Computed values

A neutral Ti vacancy (site 1 of 4) in Ti4Pt4GeSi3 (R3m) (36-atom cell, from the pure elements) was studied in r²SCAN, where its formation enthalpy equals 4.58 eV.
A neutral Ag vacancy (site 2 of 7) in AuAg14Bi (Amm2) (32-atom cell, from the pure elements) was studied in GGA-PBEsol, where its formation enthalpy equals 1.08 eV.
Within MACE-MPA-0 (machine-learned potential), a neutral P-on-Ge antisite in CaRh2GeP (I4mm) (25-atom cell, from the pure elements) is found to have a formation enthalpy of -0.15 eV.
Within MACE-MPA-0 (machine-learned potential), the neutral tellurium vacancy (V_Te) (site 2 of 2) in ordered Cd0.5Hg0.5Te (P2_1/c) (relative to the pure elements, supercell of 32 atoms) (remark: doubtful: it includes the strain energy of another functional's geometry) is found to have a formation enthalpy of 1.18 eV.
The neutral nickel vacancy (V_Ni) in La2Ni (C2/m) (in the lanthanum-rich limit, using a cell of 30 atoms) was studied in HSE06 (remark: doubtful: it includes the strain energy of another functional's geometry), where its formation enthalpy equals 0.17 eV.
Within N12, the neutral nickel vacancy (V_Ni) in PdNiIn2 (Fm-3m) (relative to the pure elements, supercell of 32 atoms) (remark: doubtful: it includes the strain energy of another functional's geometry) is found to have a formation enthalpy of 0.47 eV.
The neutral gallium vacancy (V_Ga) (site 5 of 6) in ordered In0.25Ga0.75Te0.25Se0.75 (P1) (relative to the pure elements, supercell of 32 atoms) was studied in optPBE-vdW (remark: doubtful: it includes the strain energy of another functional's geometry), where its formation enthalpy equals 2.09 eV.
Neutral interstitial hydrogen (H_i) in KNa2YI6 (R3) (relative to the pure elements, supercell of 30 atoms) was studied in mBEEF (remark: doubtful: it includes the strain energy of another functional's geometry), where its formation enthalpy equals 2.14 eV.
Within HSE06, a neutral Po vacancy in Rb2ZnPo2 (Ibam) (30-atom cell, from the pure elements) (remark: doubtful: it includes the strain energy of another functional's geometry) is found to have a formation enthalpy of 2.59 eV.
Within r2SCAN+D3(BJ), a neutral Ti-on-Sc antisite (site 2 of 4) in Sc4HfTiO10 (Cm) (48-atom cell, from the pure elements) is found to have a formation enthalpy of 2.04 eV.
Within LAK, a neutral Zn vacancy (site 1 of 2) in Cd2HgZn2Te5 (Cm) (30-atom cell, from the pure elements) (remark: doubtful: it includes the strain energy of another functional's geometry) is found to have a formation enthalpy of 2.38 eV.
Within PET-MAD-S 1.6 (machine-learned potential), the neutral hafnium vacancy (V_Hf) (site 1 of 2) in Hf2WIrO8 (Cmm2) (relative to the pure elements, supercell of 24 atoms) is found to have a formation enthalpy of 9.07 eV.
Within N12, a neutral O interstitial in Au5Cu (P-62m) (36-atom cell, Cu-rich) (remark: doubtful: it includes the strain energy of another functional's geometry) is found to have a formation enthalpy of 1.01 eV.
The neutral nitrogen vacancy (V_N) (next to 5 In and 1 Sc) in Sc2In3GaN6 (Pm) (relative to the pure elements, supercell of 24 atoms) was studied in r²SCAN, where its formation enthalpy equals 2.11 eV.
Neutral interstitial lithium (Li_i) in Pb6SSe4Te (P1) (relative to the pure elements, supercell of 36 atoms) was studied in MACE-MPA-0 (machine-learned potential), where its formation enthalpy equals -0.86 eV.
Within GGA-PBEsol, the neutral potassium vacancy (V_K) (site 2 of 2) in K2NaSbO4 (I-4) (relative to the pure elements, supercell of 32 atoms) is found to have a formation enthalpy of 4.19 eV.
A neutral P interstitial in Ga3BP4 (Amm2) (32-atom cell, from the pure elements) was studied in PET-OMat-S (machine-learned potential), where its formation enthalpy equals 0.85 eV.
Within GGA-PBEsol, the neutral aluminum vacancy (V_Al) (site 1 of 4) in Al7As4Sb3 (Imm2) (relative to the pure elements, supercell of 28 atoms) is found to have a formation enthalpy of 3.20 eV.
Neutral antisite tantalum on the aluminum sublattice (Ta_Al) (site 1 of 2) in ordered AlTa0.5Nb0.5O4 (C2) (relative to the pure elements, supercell of 24 atoms) was studied in LDA (remark: doubtful: it includes the strain energy of another functional's geometry), where its formation enthalpy equals 2.15 eV.
A neutral As vacancy (site 5 of 5) in InAl3As4 (P-4m2) (32-atom cell, from the pure elements) was studied in r²SCAN, where its formation enthalpy equals 4.29 eV.
Within r²SCAN, the neutral arsenic vacancy (V_As) (site 3 of 3) in Ga3Al4As7 (R3) (relative to the pure elements, supercell of 28 atoms) is found to have a formation enthalpy of 4.74 eV.
Within r²SCAN, neutral antisite nickel on the iridium sublattice (Ni_Ir) in ScIr2NiB (P4/mmm) (relative to the pure elements, supercell of 30 atoms) is found to have a formation enthalpy of 0.54 eV.
The neutral nitrogen vacancy (V_N) in Ca6Mg2N (Fm-3m) (relative to the pure elements, supercell of 36 atoms) was studied in rev-vdW-DF2 (remark: doubtful: it includes the strain energy of another functional's geometry), where its formation enthalpy equals 3.05 eV.
The neutral sulfur vacancy (V_S) in ordered SrS0.25Se0.75 (P2/c) (relative to the pure elements, supercell of 32 atoms) was studied in r²SCAN, where its formation enthalpy equals 5.37 eV.
Neutral antisite magnesium on the silver sublattice (Mg_Ag) (8-fold site) in Mg3Ag4Al (R-3m) (relative to the pure elements, supercell of 32 atoms) was studied in rev-vdW-DF2 (remark: doubtful: it includes the strain energy of another functional's geometry), where its formation enthalpy equals 0.83 eV.
The neutral indium vacancy (V_In) (4-fold site) in In3Au3PdSn2 (P3m1) (relative to the pure elements, supercell of 36 atoms) was studied in r2SCAN+SOC (remark: doubtful: it includes the strain energy of another functional's geometry), where its formation enthalpy equals 0.81 eV.
Within MACE-MPA-0 (machine-learned potential), neutral antisite aluminum on the nickel sublattice (Al_Ni) (site 4 of 4) in Ta2Ni9Al (P4/mmm) (relative to the pure elements, supercell of 48 atoms) is found to have a formation enthalpy of 0.47 eV.
Neutral antisite niobium on the titanium sublattice (Nb_Ti) (site 2 of 2) in Ti4NbMo3C4 (R3m) (relative to the pure elements, supercell of 24 atoms) was studied in r2SCAN+SOC (remark: doubtful: it includes the strain energy of another functional's geometry), where its formation enthalpy equals 0.43 eV.
The neutral iron vacancy (V_Fe) in Fe3Sn7 (Im-3m) (in the tin-rich limit, using a cell of 40 atoms) was studied in r²SCAN, where its formation enthalpy equals 0.53 eV.
A neutral native lithium interstitial (Li_i) in Li2SrSnSe4 (I-42m) (relative to the pure elements, supercell of 32 atoms) was studied in LDA (remark: doubtful: it includes the strain energy of another functional's geometry), where its formation enthalpy equals -0.40 eV.
A neutral Sb-on-Se antisite (site 1 of 2) in Y6Ge2SbSe3 (P-1) (36-atom cell, from the pure elements) was studied in r²SCAN, where its formation enthalpy equals 1.75 eV.
Within r2SCAN+rVV10, the neutral selenium vacancy (V_Se) (site 3 of 3) in ordered PbSe0.375Te0.625 (Pmm2) (relative to the pure elements, supercell of 32 atoms) is found to have a formation enthalpy of 2.70 eV.